Calculated properties

δ′-LiAl3 (Pm-3m) by DFT (PBEsol) -> elastic constant C44 42.08 GPa, Poisson's ratio (Hill average) 0.233, longitudinal speed of sound in a polycrystal 7.409 km/s, transverse speed of sound in a polycrystal 4.373 km/s, elastic Debye temperature 572.8 K
fcc copper, (001) plane strained biaxially by +2.25% by DFT (PBEsol) -> resistivity from phonons at 300 K (in the basal plane) 1.721 μΩ cm, resistivity from phonons at 300 K (along c) 1.751 μΩ cm, electron-phonon coupling constant λ 0.123, electrons' mean free path at 300 K 39.14 nm [expt.: unstrained Cu (Fm-3m): resistivity 1.67 μΩ cm (pure copper), resistivity 1.673 μΩ cm (DC), electron–phonon coupling constant 0.13 (tunnelling)]
Al4P3N (R3m) by DFT (PBEsol) -> volume 17.8 Å³ per atom
rutile magnesium difluoride by HSE06@PBE -> theoretical band gap 9.34 eV [expt.: band gap 12.0 eV]